Computed values

1. TaNbO5 [No. 25], -3% axial strain in the [001] direction: r2SCAN calculated band gap 2.14 eV
2. ordered MoSe0.75Te1.25 [No. 6], (001) in-plane biaxial strain of -3%: HSE06@PBE calculated minimum direct energy gap 1.188 eV
3. diamond (carbon), under 4 GPa: PBE orientationally averaged effective hole mass (harmonic average) 0.345 mₑ [measured: C (diamond, Fd-3m) at ambient pressure: hole mass 0.75 m_e (300 K, density-of-states)]
4. Hf3Zr4N7 [No. 71]: PBE mass density 9.919 g/cm³, avg. NN distance rNN 2.260 Å, cell length a 3.225 Å, unit cell dimension b 4.567 Å, lattice constant c 22.70 Å, ⟨d⟩ from the Zr site to its 6 NNs 2.305 Å